Calculated properties

[r2SCAN meta-GGA] Ni at the Σ3 (112)[1-10] symmetric tilt grain boundary of bcc Mo, substitutional at the most compressed Mo site, one solute per 0.73 nm² (remark: this method missed its lab check): segregation energy from a substitutional site in bulk Mo (negative if bound) = 0.00 eV